DFT results

formula & symmetry & functional & mean Bader charge (Zr) [e] & mean Bader charge (Pt) [e] & mean Bader charge (Au) [e] \\
\hline
tetragonal AuPtZr$_4$ & P4/mcc, No. 124 & DFT (r2SCAN) & 0.92 & -1.98 & -1.72 \\